Calculated properties

reaction TiOF2(g) + e⁻ → TiF2⁻(g) + O(g)
functional: B2GP-PLYP-D3(BJ)//ωB97X-D3(BJ)
remark: not checked against measurements
thermochemical threshold energy at 0 K: 5.95 eV

reactant complex (RC) of Al(CH3)3(g) + Si(OOH)(OSiH3)3(g) → Al(OOSi(OSiH3)3)(CH3)2(g) + CH4(g), singlet; second reactant: a molecular model of a hydroperoxide; surface modeled: silica
functional: ωB97M-V//ωB97X-D3(BJ)
remark: not checked against measurements
enthalpy at 298 K relative to the separated reactants: -77.8 kJ/mol

ionizing electron–Rh(CO)(N2) collision in the gas phase that yields the Rh(CO) cation, a neutral N2 fragment and 2 free electrons
functional: ωB97M-V//ωB97X-D3(BJ)
remark: not checked against measurements
thermochemical threshold energy at 0 K: 8.40 eV

hydrogenated silicon nitride glass (SiN:H, H atomic fraction 20%) represented by Si44N62H26, one H2 molecule, passing through one cell's bottleneck ring (10 Si, 10 N), centered 1.52 Å from the nearest glass atom before insertion, nearest contact H···H = 1.73 Å
functional: transition-state theory on r2SCAN+rVV10
remark: not checked against measurements; the glass is a bond-switching model; uncertain by an order of magnitude or more; a real film may be far more permeable
log10 of the permeability in mol/(m s Pa) (that cell's, dilute gas, 25 °C): -25.4
log10 of the permeability in mol/(m s Pa) (that cell's, dilute gas, 200 °C): -21.0
log10 of the permeability in mol/(m s Pa) (that cell's, dilute gas, 400 °C): -18.7